Compound; Symmetry; System; Theory; Remark; Indium-115 isotropic HFC constant [MHz]; b(¹¹⁵In) (A∥ = a + 2b) [MHz]
bixbyite In2O3; Ia-3; Cr on In's site, charge +2, spin 1/2, on the In site with 6 O at a mean 2.19 Å, about C2 symmetry, nucleus: In with 6 O at 2.12 to 2.32 Å, 3.35 Å from the atom with the most spin, mean of 2 alike; PBEsol on HSE06 geometries; the isotropic part lacks core polarization; 123; 3.89